First-principles data

WC-type MoC; r²SCAN+SOC; density of electronic states g(E) within roughly 0.4 eV on either side of the Fermi level: 0.214 states/eV per atom
monoclinic PtSTe (space group C2/m), neutral sulfur on the platinum site (S_Pt), 36-atom cell; SOGGA11; density of electronic states g(E) within roughly 0.4 eV on either side of the Fermi level: 0.316 states/eV per atom
tetragonal Nb3B2 (space group P4/mbm), scandium replacing niobium (Sc_Nb) (6-fold site), 1 in 18; DFT (PBEsol); density of electronic states g(E) within roughly 0.4 eV on either side of the Fermi level: 0.374 states/eV per atom
tetragonal CaCo4In6 (space group I-42m); r2SCAN meta-GGA; density of electronic states g(E) within roughly 0.4 eV on either side of the Fermi level: 0.521 states/eV per atom; spin polarization near the Fermi level: -37.40 %; highest spin magnetic moment among all atomic sites: 1.612 μB
tetragonal Zr2CoPt3Si4 (space group P-4m2), neutral zirconium-site vacancy (V_Zr), 40-atom cell; AM05; density of electronic states g(E) within roughly 0.4 eV on either side of the Fermi level: 0.360 states/eV per atom; highest spin magnetic moment among all atomic sites: 0.001 μB
NbMo3As6 (space group Cm), neutral Nb-on-As antisite (site 6 of 6), 30-atom cell; r²SCAN+D3(BJ)-ATM; density of electronic states g(E) within roughly 0.4 eV on either side of the Fermi level: 0.434 states/eV per atom
tetragonal TiIrRhGa (space group I-4m2), zirconium replacing titanium (Zr_Ti), 1 in 8; DFT (PBEsol); density of electronic states g(E) within roughly 0.4 eV on either side of the Fermi level: 0.295 states/eV per atom
tetragonal Sr2Pt4AlGe3 (space group P-4m2), indium replacing germanium (In_Ge) (4-fold site), 1 in 12; r²SCAN+SOC; density of electronic states g(E) within roughly 0.4 eV on either side of the Fermi level: 0.512 states/eV per atom
tetragonal Ru2Al3 (space group I4/mmm), arsenic replacing aluminum (As_Al) (next to 9 Al and 5 Ru), 1 in 27; r²SCAN+rVV10; density of electronic states g(E) within roughly 0.4 eV on either side of the Fermi level: 0.268 states/eV per atom
cubic VIr7 (space group Fm-3m), neutral vanadium-site vacancy (v_V), 32-atom cell; r2SCAN meta-GGA; density of electronic states g(E) within roughly 0.4 eV on either side of the Fermi level: 0.810 states/eV per atom
Ta2Nb4As3P3 (space group Cm); r²SCAN+SOC; density of electronic states g(E) within roughly 0.4 eV on either side of the Fermi level: 0.226 states/eV per atom
D022 TaAl3 (space group I4/mmm), zinc replacing tantalum (Zn_Ta), 1 in 9; r²SCAN-L; density of electronic states g(E) within roughly 0.4 eV on either side of the Fermi level: 0.230 states/eV per atom
trigonal CaCoTeO6 (space group P312), neutral interstitial lithium atom (Li_i), 27-atom cell; HSE06 hybrid DFT; density of electronic states g(E) within roughly 0.4 eV on either side of the Fermi level: 0.136 states/eV per atom; spin polarization near the Fermi level: -25.86 %; net magnetic moment of the simulation cell (spin only): 2 μB; highest spin magnetic moment among all atomic sites: 1.855 μB
tetragonal TaNbW6 (space group P4/mmm), neutral tungsten-site vacancy (V_W) (site 1 of 3), 32-atom cell; OFR2; density of electronic states g(E) within roughly 0.4 eV on either side of the Fermi level: 0.601 states/eV per atom
tetragonal Ca2Pd3AgAs4 (space group P-4m2), neutral native silver interstitial (Ag_i), 40-atom cell; r²SCAN+D3(BJ)-ATM+SOC; density of electronic states g(E) within roughly 0.4 eV on either side of the Fermi level: 0.335 states/eV per atom
orthorhombic Ca2Cu4GeAs3 (space group C222), phosphorus replacing arsenic (P_As) (4-fold site), 1 in 9; DFT (PBEsol); density of electronic states g(E) within roughly 0.4 eV on either side of the Fermi level: 0.278 states/eV per atom
tetragonal Sr2Pt3PdAl4 (space group P-4m2); r2SCAN meta-GGA; density of electronic states g(E) within roughly 0.4 eV on either side of the Fermi level: 0.460 states/eV per atom
MoCoPt14 (space group P4/mmm); r²SCAN+rVV10; density of electronic states g(E) within roughly 0.4 eV on either side of the Fermi level: 1.044 states/eV per atom; spin polarization near the Fermi level: -2.47 %; highest spin magnetic moment among all atomic sites: 2.347 μB
cubic Sc3SiC (space group Pm-3m), indium replacing silicon (In_Si), 1 in 7; r2SCAN meta-GGA; density of electronic states g(E) within roughly 0.4 eV on either side of the Fermi level: 0.403 states/eV per atom
tetragonal Mn3Pd4Zn (space group I4/mmm), gallium replacing zinc (Ga_Zn), 1 in 4; DFT (PBEsol); density of electronic states g(E) within roughly 0.4 eV on either side of the Fermi level: 0.388 states/eV per atom; spin polarization near the Fermi level: 2.76 %; net magnetic moment of the simulation cell (spin only): 0.288 μB; highest spin magnetic moment among all atomic sites: 3.893 μB
hexagonal Co2Al5 (space group P63/mmc); r²SCAN+rVV10; density of electronic states g(E) within roughly 0.4 eV on either side of the Fermi level: 0.254 states/eV per atom
Ti4N2PSb (space group P-6m2), neutral Sb vacancy, 32-atom cell; r2SCAN meta-GGA; density of electronic states g(E) within roughly 0.4 eV on either side of the Fermi level: 0.532 states/eV per atom
Heusler Co2FeSi, zinc replacing silicon (Zn_Si), 1 in 8; AM05; density of electronic states g(E) within roughly 0.4 eV on either side of the Fermi level: 1.000 states/eV per atom; spin polarization near the Fermi level: -61.29 %; net magnetic moment of the simulation cell (spin only): 42.68 μB; highest spin magnetic moment among all atomic sites: 2.753 μB
tetragonal RhPtPd6 (space group P4/mmm), cobalt replacing palladium (Co_Pd) (next to 8 Pd, 2 Pt and 2 Rh), 1 in 24; r2SCAN meta-GGA; density of electronic states g(E) within roughly 0.4 eV on either side of the Fermi level: 1.215 states/eV per atom; spin polarization near the Fermi level: -27.80 %; highest spin magnetic moment among all atomic sites: 2.428 μB